First-principles data

r²SCAN+rVV10 predicts that AcBr$_{7}$Sn$_{2}$ (Pm) has a ρ of 5.38 g/cm3, a ΔE vs. competing phases of 27 meV per atom and a cohesive energy per atom of 3.54 eV/atom.

DFT (r2SCAN) predicts that AlGe2O5(OH) (Pmn21) has a ρ of 5.23 g/cm3, a ΔE vs. competing phases of 1 meV per atom and a cohesive energy per atom of 5.16 eV/atom.